monoclinic HfO2 (P21/c), Sn on Hf's site next to Sn on Hf's site, in its lowest form at each charge
functional: DFT-HSE06
remark: its two charges lie on unlike sites or axes; not checked against measurements
E(0/2-) - E_VBM: 4.45 eV
pressure coefficient of the (0/-2) charge transition level with respect to the valence band edge: 50 meV/GPa
d(EC − ET)/dp, 0/-2 level: -50 meV/GPa

Si–Si bond-breaking reaction of Si(SiH3)(OH)2-SiH3, a cluster model for silicon, with HF plus HCl in water, 3 extra explicit H2O, [preassociated etchant] = 1 M, associative mechanism
functional: ωB97M-V/SMD//B3LYP-D4
remark: this method missed its lab check
electronic energy of the reactant complex relative to the isolated reactants: -50.4 kJ mol⁻¹

β-Si3N4(0001) with 6.0 NH2 and 6.0 NH per nm², Co atom (in a molecule with no bond to the surface; bonded to 5 C and Co; one of 2 alike) of intact adsorbed dicobalt hexacarbonyl tert-butylacetylene, coverage 0.67 per nm²
functional: PBEsol ΔSCF on r²SCAN+rVV10 geometries
remark: not checked against measurements; less sure, as electrons probably drifted into a level that the hole pulls down; less sure for a transition metal in a compound
core-level Co 2p3/2 binding-energy shift (relative to Co bonded to 5 C and Co in gaseous CCTBA): -1.07 eV

orthorhombic magnesium zinc oxide MgZnO2 (Pmc21, no. 26), interstitial Li (Li_i), ordered phase of the alloy
functional: r²SCAN with HSE06 band edges
remark: a lower state may be missing
max. stable charge state q: 1 e
lowest stable net charge: 0.00 e

zinc-blende ZnS (F-43m, no. 216), Sc at the Zn position (Sc_Zn), using elemental reference phases for the atomic chemical potentials
functional: DFT-HSE06
remark: a hybrid suits this metal reservoir poorly; not checked against measurements
formation energy (EF = Eg/2): -1.78 eV
defect charge state q (EF at midgap): 1 e
defect formation energy of the +1 charge state for EF at the valence band edge: -3.47 eV
defect formation energy of the 0 charge state for EF at the valence band edge: -0.42 eV

elementary step Al(N(CH3)2)3* + CoCl2* → Al(N(CH3)2)3Cl* + CoCl* on CoAl(110) with mixed Al/Co termination
functional: rev-vdW-DF2
remark: the program warned about an electronic state; the barrier may be far too high, as the path may not begin at the reactant's lowest pose
breaking Co-Cl bond distance at the TS: 2.69 Å
absolute value of the transition-state imaginary frequency, frozen slab: 72 cm-1
ΔZPE‡ (forward): 0.03 eV

antimony(III) telluride (Sb2Te3), Sb primary knock-on atom (PKA), Bi2Te3-type, 6 Te nearest neighbours, 140 atoms, 0 K, lattice fixed at r2SCAN+rVV10, PKA launched about 3° off [000-1], 49° away from a bonded neighbour, passing 2.3 Å from the Sb atom lying 4.0 Å ahead
functional: r²SCAN molecular dynamics
remark: not checked against measurements; from the kinematics of one head-on collision with a free atom
minimum hydrogen ion kinetic energy to reach the recoil threshold for any stable defect: 169 eV
minimum helium ion kinetic energy to reach the recoil threshold for any stable defect: 44.7 eV
minimum boron ion kinetic energy to reach the recoil threshold for any stable defect: 18.4 eV
minimum fluorine ion kinetic energy to reach the recoil threshold for any stable defect: 11.8 eV
minimum argon ion kinetic energy to reach the recoil threshold for any stable defect: 7.41 eV
minimum arsenic ion kinetic energy to reach the recoil threshold for any stable defect: 5.84 eV

AlBr3 adsorbed on Al-terminated D023-ZrAl3(110)
functional: rev-vdW-DF2
remark: this method missed its lab check
E_ads (negative if bound): -2.38 eV
ΔEf (vs. Al(s), HBr(g), H2(g)): -5.37 eV

polar o-Hf0.5Zr0.5O2 co-doped on the cation sublattice with Sr (6.25%) and W (6.25%), stress-free, single Hf14Zr14Sr2W2O64 special quasirandom structure, collective polarization reversal through the nonpolar tetragonal intermediate
functional: DFT-PBEsol
remark: the same calculation in r2SCAN+rVV10 missed its lab check; real films switch at far lower fields
intrinsic coercive field from the maximum slope of the switching path, forward: 7.2 MV/cm
intrinsic Ec from the steepest slope of the path (backward): 8.0 MV/cm

HZO (HfZrO4) (Pc, no. 7), O monovacancy complexed with Sr at the Hf position (V_O–Sr_Hf), polar orthorhombic phase, Hf and Zr in alternate (001) planes, charge -1, spin 1/2, on the O site with 2 Hf and 1 Zr at a mean 2.11 Å, about C1 symmetry, nucleus: Sr with 7 O at 2.33 to 2.89 Å, part of the defect, 3.67 Å from the atom with the most spin
functional: r²SCAN on HSE06 geometries
remark: the sign means little, as η is near 1
⁸⁷Sr quadrupolar coupling constant CQ: 72.1 MHz

reaction Ru(C6H6)(chd)* + O* → Ru(C6H6)* + cyclo[CH(O)CH2CH2CHCHCH]* on Ru(10-15), chd: 1,3-cyclohexadiene
functional: harmonic transition-state theory on r²SCAN+rVV10//rev-vdW-DF2
remark: the same calculation in rev-vdW-DF2 missed its lab check on barriers; an adsorbate's ring lies on the surface, and has nearly left its metal; only an estimate, as no saddle converged
log10 of the forward rate constant in site⁻¹ s⁻¹ at 200 °C and unit coverages: -9.8
log10 of the forward rate constant in site⁻¹ s⁻¹ at 300 °C and unit coverages: -5.6
log10 of the forward rate constant in site⁻¹ s⁻¹ at 400 °C and unit coverages: -2.7

F/CoSi2(110) (Co–Si-terminated surface), 8 F* per cell, areal density 9.9 nm⁻², weakest-binding F at its minimum-energy site, other F* staying adsorbed
functional: rev-vdW-DF2
remark: the layer reconstructs the surface, and other reconstructions may be lower; metastable, as a structure with a displaced host atom lies lower
Δz of F from the topmost clean-surface atoms (positive outward): 1.53 Å
F–Si nearest-neighbour distance: 1.62 Å
shortest distance from this fluorine atom to another fluorine atom of the layer: 2.49 Å
Bader effective charge of F: -0.80 e

amorphous Ga-Zn oxide (Ga:Zn = 1:1), Zn atom (neighbours O at 1.84, 1.86 and 2.05 Å; nearest metal Zn at 2.67 Å; 2.53 Å from the defect) at an O vacancy (charge +2; the missing O was bonded to 2 Ga and 1 Zn; nearest metals Ga at 2.0 Å, Ga at 2.1 Å, Zn at 2.5 Å, Ga at 3.3 Å and Ga at 3.4 Å)
functional: HSE06 ΔSCF on r²SCAN geometries
remark: not checked against measurements; a learned potential made the glass; without the cell's charged background, about 0.2 eV higher per unit of positive charge
Zn 2p core-level shift (CLS) from the mean Zn binding energy in the pristine film: 1.01 eV

gas-phase EI fragmentation pathway PH2(NiPr2) + e⁻ → [PH2]⁺ + NiPr2 + 2e⁻
functional: CCSD(T)//ωB97X-D3(BJ)
remark: not checked against measurements
thermochemical threshold at 0 K: 12.51 eV

N-covered Al(100) at a coverage of 12.6 N atoms/nm², starting from the clean surface, reaction 1/2 N2(g) → N(surface), A = 1.27 nm² per surface cell
functional: RPBE//r²SCAN+rVV10
remark: r2SCAN+rVV10 missed its lab check; a rebuilt layer, which a real surface needn't reach
avg. reaction energy, zero to current coverage: -1.62 eV
mean ΔE_rxn from 9.4 nm⁻² up to this coverage: -2.11 eV

hydroxylated bixbyite In2O3(111), with 3.4 bridging OH per nm², reaction O-InMe2* + O → O-InOMe* + Me (ligand's substitution by a radical; following O-H* + InMe3 → O-InMe2* + CH4; the grafted In is bonded to one O and one OH of the surface), 1.78 nm² cell
functional: RPBE//r²SCAN+rVV10
remark: not checked against measurements
energy of reaction between isolated reactants and isolated products: -0.73 eV
reaction energy ΔE, separated reactants → adsorbed products (before desorption): -0.67 eV
E_des of the gaseous product: -0.06 eV